Calculated properties

ZnMn$_{3}$O$_{10}$ [P$\bar{1}$] by r2SCAN+U+rVV10 -> largest spin moment within a sphere 2.65 μB
Li$_{3}$Bi$_{3}$NpS$_{8}$ [R$\bar{3}$m] by r²SCAN -> largest spin moment within a sphere 2.93 μB
Ra$_{2}$EuBiO$_{6}$ [C2/m] by r²SCAN -> largest spin moment within a sphere 5.91 μB
FeVSe$_{3}$ [P2$_{1}$] by r2SCAN+rVV10 -> largest spin moment within a sphere 3.27 μB, best other order less best altermagnet -94 meV per magnetic atom
AlCoF5 [Immm, orthorhombic] by r2SCAN+U -> largest spin moment within a sphere 2.61 μB
niobium triiodide [C2/c] by r2SCAN+rVV10 -> largest spin moment within a sphere 1.14 μB